At the r2SCAN level, HgCa2P2 (I4/mmm) (remark: doubtful: the gap is so narrow that the bands may be inverted) shows a directionally averaged hole effective mass (harmonic mean) of 0.400 m_0.